HSE06 run on rutile GeO2 (P42/mnm), Os on Ge's site, charge +1, spin 3/2, about D2h symmetry, nucleus: Os with 6 O at 1.93 to 1.94 Å, part of the defect and with the most spin (remark: transition-metal guests' couplings missed their lab check; the ground state is unsure; the orbital term is left out, and may be large; the isotropic part lacks core polarization; in a test radical the isotropic part was over 25% off the all-electron value) finished: b(¹⁸⁹Os) (with A∥ = a + 2b) = 3.01 MHz